Computed values

Task: estimate the WC result for Ag2AlGaTe4 (I-4, no. 82).
Answer: atomic volume 30.1 Å^3/atom

Q: What does rigid-ion Morse (force field) give for ScAl3O6 (R3)?
A: The atomic volume is 9.2 Å^3/atom.

Task: estimate the LDA result for Zr6FeTe2 (P-62m, no. 189).
Answer: atomic volume 20.0 Å^3/atom

Q: What does PBE give for scheelite-type BaWO4 (I4_1/a, no. 88)?
A: The atomic volume is 17.4 Å^3/atom.